Mo (Im-3m), H migration by the interstitial mechanism
functional: r2SCAN+rVV10 on rescaled r2SCAN geometries
remark: the same calculation in r2SCAN missed its lab check on activation energies
classical energy barrier to three-dimensional migration (no ZPE): 0.17 eV
migration energy E_m for three-dimensional diffusion including r2SCAN ZPE: 0.13 eV

HfN (Fm-3m), interstitial O diffusion
functional: r2SCAN
remark: not checked against measurements
classical energy barrier to three-dimensional migration (no ZPE): 2.44 eV
migration energy for three-dimensional diffusion including zero-point energy: 2.39 eV

IrAl (Pm-3m), interstitial S diffusion
functional: r2SCAN+rVV10 on rescaled r2SCAN geometries
remark: not checked against measurements; the real crystal is probably full of vacancies, unlike this ideal one; the small cell strains the interstitial, raising its energy; the small cell strains the saddle, raising its energy
classical energy barrier to three-dimensional migration (no ZPE): 0.78 eV
migration energy E_m for three-dimensional diffusion including r2SCAN ZPE: 0.77 eV

Rh (Fm-3m), interstitial N diffusion
functional: RPBE on rescaled r2SCAN geometries
remark: the same calculation in r2SCAN missed its lab check on diffusivities
classical energy barrier to three-dimensional migration (no ZPE): 1.16 eV
migration energy E_m for three-dimensional diffusion including r2SCAN ZPE: 1.16 eV

Ru (P63/mmc), interstitial H diffusion
functional: RPBE on rescaled r2SCAN geometries
remark: the same calculation in r2SCAN missed its lab check on activation energies
classical energy barrier to three-dimensional migration (no ZPE): 0.63 eV
migration energy E_m for three-dimensional diffusion including r2SCAN ZPE: 0.68 eV

PtAl2 (Fm-3m), H migration by the interstitial mechanism
functional: r2SCAN
remark: not checked against measurements; the saddle has a very soft mode, so its vibrations are rough
migration energy for three-dimensional diffusion including zero-point energy: 0.20 eV

W (Pm-3n), interstitial H diffusion
functional: PBEsol on rescaled r2SCAN geometries
remark: the same calculation in r2SCAN missed its lab check on activation energies
classical energy barrier to three-dimensional migration (no ZPE): 0.30 eV
migration energy E_m for three-dimensional diffusion including r2SCAN ZPE: 0.28 eV

RhAl (Pm-3m), interstitial O diffusion
functional: r2SCAN
remark: not checked against measurements
classical energy barrier to three-dimensional migration (no ZPE): 0.36 eV
migration energy for three-dimensional diffusion including zero-point energy: 0.35 eV